First-principles data

| Formula | System | Theory | Remark | Transition level above valence band of In0.5Ga0.5As (+2/+1) [eV] | Transition level below conduction band of In0.5Ga0.5As (+2/+1) [eV] | Transition level above valence band of amorphous Al2O3 (+2/+1) [eV] | Transition level below conduction band of amorphous Al2O3 (+2/+1) [eV] |
|---|---|---|---|---|---|---|---|
| an In vacancy near the interface of Al2O3 on cation-terminated In0.5Ga0.5As(001) | 3.3 Å into the In0.5Ga0.5As from interface 2, the lower cation-terminated (001) face of In0.5Ga0.5As against Al2O3, at a site bonded to 4 As | HSE06 hybrid DFT | one site in one model; one charge is only metastable; the defect moves or rebonds away from this site; this method missed its lab check | -0.41 | 0.93 | 1.50 | 3.93 |